DFT results

tetragonal MnCo intermetallic (space group P4/mmm) | PBEsol+DMFT (remark: not the ground state) | largest lasting moment of a d shell in the paramagnet 1.011 μB | largest instantaneous moment of a d shell 2.257 μB | mass enhancement of the quasiparticles 2.099
tetragonal FFe3O8Pb4 (space group P4/mmm), at 3 GPa | PBEsol+DMFT | largest lasting moment of a d shell in the paramagnet 4.665 μB | largest instantaneous moment of a d shell 4.696 μB